DFT results

According to the study of doping limits (r2SCAN+rVV10, against HSE06's band edges), GaAlSb2 (space group P-4m2, no. 115) has a p-type Fermi level limit above Ev of -0.65 eV and a CBM energy minus n-type Fermi-level pinning energy of -0.25 eV.
According to the study of doping limits (r2SCAN, against HSE06's band edges), CdZnSeS (space group I212121, no. 24) has a p-type Fermi level limit above Ev of -0.23 eV and a CBM energy minus n-type Fermi-level pinning energy of -0.54 eV.
At the the study of doping limits (r2SCAN+rVV10, against HSE06's band edges) level, Bi3AsSe3 (space group R3m, no. 160) shows a p-type Fermi level limit above Ev of -0.12 eV and a CBM energy minus n-type Fermi-level pinning energy of 0.23 eV.
At the the study of doping limits (r2SCAN, against HSE06's band edges) level, SrZnF4 (space group I41/a) shows a p-type Fermi level limit above Ev of 0.38 eV.
At the the study of doping limits (r2SCAN+rVV10, against HSE06's band edges) level, Be2GeSiN4 (space group Pc, no. 7) shows a p-type Fermi level limit above Ev of 1.35 eV and a CBM energy minus n-type Fermi-level pinning energy of 2.69 eV.
According to the study of doping limits (r2SCAN, against HSE06's band edges), strontium pyrotantalate (Sr2Ta2O7) (space group Cmcm, no. 63) has a p-type Fermi level limit above Ev of 1.61 eV and a CBM energy minus n-type Fermi-level pinning energy of -0.16 eV.
At the the study of doping limits (r2SCAN+rVV10, against HSE06's band edges) level, orthorhombic inverse perovskite Sr3SiO shows a p-type Fermi level limit above Ev of -0.52 eV.
According to the study of doping limits (r2SCAN+rVV10, against HSE06's band edges), RbSb2Se4 (space group P-1, no. 2) has a p-type Fermi level limit above Ev of -0.24 eV.
According to the study of doping limits (r2SCAN, against HSE06's band edges), Ag2InGaSe4 (space group I-4, no. 82) has a p-type Fermi level limit above Ev of -0.02 eV and a CBM energy minus n-type Fermi-level pinning energy of -0.034 eV.
At the the study of doping limits (r2SCAN, against HSE06's band edges) level, Zn2GeSe4 (space group I-4) shows a p-type Fermi level limit above Ev of 0.36 eV, a CBM energy minus n-type Fermi-level pinning energy of 0.23 eV and a lower of the two doping limits, each measured into the gap from its band edge of 0.23 eV.
At the the study of doping limits (r2SCAN+rVV10, against HSE06's band edges) level, CuCd2GaTe4 (space group I-4, no. 82) shows a p-type Fermi level limit above Ev of 0.08 eV, a CBM energy minus n-type Fermi-level pinning energy of 0.50 eV and a max(n-type doping limit below CBM, p-type doping limit above VBM) of 0.50 eV.
According to the study of doping limits (r2SCAN, against HSE06's band edges), SrGa2B2O7 (space group Cmcm, no. 63) has a p-type Fermi level limit above Ev of 1.45 eV.